{"compound": "monoclinic CaMg8Rh4", "space_group": "C2/m, No. 12", "system": "point defect V_Mg× (next to 1 Ca, 5 Mg and 4 Rh), calculated in a cell of 26 atoms", "method": "PBEsol", "density of states within about 0.4 eV of the Fermi energy [states/eV per atom]": 0.528}
{"compound": "tetragonal In4N2PAs", "space_group": "P-42m, No. 111", "method": "r2SCAN", "lattice parameter along the a axis [angstrom]": 5.510, "c-axis length [angstrom]": 5.480}
{"compound": "tetragonal Y4PtIn3", "space_group": "P4/mmm, No. 123", "method": "PBEsol", "bulk modulus B [GPa]": 73}
{"compound": "Cs2MoOBr5", "space_group": "I4mm", "system": "F substituting for O, 1 in 4", "method": "SCAN0", "M_tot per cell [μB]": 5}